{"formula": "RhAl", "sg": "Pm-3m", "case": "interstitial O, most stable site, O next to 2 Al", "xc": "r2SCAN", "net Bader charge of oxygen [e]": -1.52, "O Bader volume [Å^3]": 9.8}
{"formula": "Si-N bond scission by aqueous H3PO4 in Si(NH2)(OH)2-NHSiH3 (a model cluster for Si3N4)", "case": "3 further explicit waters, etchant at 1 mol/L, associative path", "xc": "PBE0-D3(BJ)/SMD//B3LYP-D4", "remark": "this method missed its lab check", "product-complex free energy at 25 °C, referenced to the free reactants [kJ mol⁻¹]": -35.0}
{"formula": "pristine Mo(110)", "case": "C atom (bonded to H and 2 C, and to Mo of the surface; C-C 1.43 to 1.45 Å, C-surface Mo 2.53 Å; one of 3 alike) of intact adsorbed benzaldehyde, coverage 0.89 per nm²", "xc": "r2SCAN on r2SCAN+rVV10 geometries", "ground-state q_Bader(C) [e]": -0.22, "final-state partial charge on C from Bader analysis, including the charge of the core hole [e]": -1.24, "increase in the adsorbate's Bader electron population with the core hole (an overestimate of the charge transfer)": 0.83, "highest minus lowest initial-state C 1s core-level shift (CLS) among like atoms [eV]": 0.09}
{"formula": "monoclinic P21/c HfO2 with 6.25% cation-site Sc doping and 1.56% of O sites vacant for charge compensation", "case": "stress-free, one quasi-random Hf30Sc2O63 cell", "xc": "r2SCAN+rVV10", "remark": "not checked against measurements", "energy above the polar orthorhombic phase (Pca2_1) [meV per formula unit]": -45.5}
{"formula": "AlN(10-10) slab with a single H adsorbed on every top-layer N and a single NH2 on every top-layer Al", "case": "band of the symmetric N-H stretch of weakly hydrogen-bonded NH2 bonded to Al and Hf (one mode per cell) at the reacting site after the step N-H* + Hf(NMe2)4 → N-Hf(NMe2)3* + HNMe2, 0.9 nm² cell", "xc": "PBEsol", "remark": "the product may have lower forms", "mean bond distance of the stretching bonds [angstrom]": 1.035}
{"formula": "Ag", "sg": "Fm-3m", "case": "free-standing 1.31 nm diameter [111] nanowire, 55 atoms per repeat, 300 K, current along the wire", "xc": "PBEsol on rescaled r2SCAN geometries", "remark": "not checked against measurements; the k-mesh may miscount a channel", "ballistic conductance at E − E_F = -0.2 eV [G₀]": 9.50, "ballistic conductance at E − E_F = -0.1 eV [G₀]": 8.57, "ballistic conductance at E − E_F = +0.1 eV [G₀]": 10.6, "ballistic conductance at E − E_F = +0.2 eV [G₀]": 9.33}
{"formula": "amorphous GaZnO_x (Ga/Zn = 1/1)", "case": "Ga atom (neighbours O at 1.86, 1.87, 1.87 and 1.88 Å; nearest metal Ga at 2.84 Å; 4.26 Å from the defect) at an O vacancy (charge +1; the missing O was bonded to 2 Ga and 2 Zn; nearest metals Zn at 1.9 Å, Ga at 2.0 Å, Ga at 2.5 Å, Zn at 2.6 Å and Zn at 3.1 Å)", "xc": "LAK on r2SCAN geometries", "remark": "a learned potential made the glass; this form is never the stable one in HSE06", "s-channel spin population in the atom's projector augmented-wave sphere [electrons]": 0.004, "p-orbital spin population in the atom's PAW sphere [electrons]": 0.005, "n_d↑ − n_d↓ in the atom's PAW sphere [electrons]": 0.001}
{"formula": "low-density amorphous InGaZnO4 (4.75 g/cm³)", "case": "O atom (bonded to 1 Ga and 2 Zn; 3.69 Å from the defect) at an O vacancy holding two H (charge +2; as one H on metal and a hydroxyl; the missing O was bonded to 1 In, 1 Ga and 1 Zn; nearest metals Ga at 1.8 Å, In at 2.1 Å, Zn at 2.6 Å, Ga at 3.1 Å and Zn at 3.8 Å)", "xc": "HSE06 on r2SCAN geometries", "remark": "such values missed their lab check; a learned potential made the glass", "C_Q(¹⁷O) [MHz]": 4.71}